First-principles data

Q: What does r2SCAN+U give for MnTiO3 in R3c?
A: The phonon contribution to the Helmholtz free energy (T = 50 K) is 65 meV/atom, the phonon contribution to the Helmholtz free energy (T = 100 K) is 64 meV/atom, the phonon contribution to the Helmholtz free energy (T = 200 K) is 57 meV/atom, the phonon contribution to the Helmholtz free energy (T = 298 K) is 41 meV/atom, the phonon contribution to the Helmholtz free energy (T = 600 K) is -41 meV/atom and the phonon contribution to the Helmholtz free energy (T = 1000 K) is -207 meV/atom.

Q: What does r²SCAN give for beta-PdZn in #123?
A: The phonon contribution to the Helmholtz free energy (T = 50 K) is 27 meV/atom, the phonon contribution to the Helmholtz free energy (T = 100 K) is 22 meV/atom, the phonon contribution to the Helmholtz free energy (T = 200 K) is 2 meV/atom, the phonon contribution to the Helmholtz free energy (T = 298 K) is -30 meV/atom, the phonon contribution to the Helmholtz free energy (T = 600 K) is -172 meV/atom and the phonon contribution to the Helmholtz free energy (T = 1000 K) is -420 meV/atom.

Q: What does r²SCAN give for the gallium aluminum oxide GaAl3O6 in #148?
A: The phonon contribution to the Helmholtz free energy (T = 50 K) is 88 meV/atom, the phonon contribution to the Helmholtz free energy (T = 100 K) is 87 meV/atom, the phonon contribution to the Helmholtz free energy (T = 200 K) is 83 meV/atom, the phonon contribution to the Helmholtz free energy (T = 298 K) is 74 meV/atom, the phonon contribution to the Helmholtz free energy (T = 600 K) is 15 meV/atom and the phonon contribution to the Helmholtz free energy (T = 1000 K) is -117 meV/atom.

Q: What does r2SCAN+U give for the vanadium oxide VO2 in #87?
A: The phonon contribution to the Helmholtz free energy (T = 50 K) is 76 meV/atom, the phonon contribution to the Helmholtz free energy (T = 100 K) is 75 meV/atom, the phonon contribution to the Helmholtz free energy (T = 200 K) is 69 meV/atom, the phonon contribution to the Helmholtz free energy (T = 298 K) is 57 meV/atom, the phonon contribution to the Helmholtz free energy (T = 600 K) is -16 meV/atom and the phonon contribution to the Helmholtz free energy (T = 1000 K) is -166 meV/atom.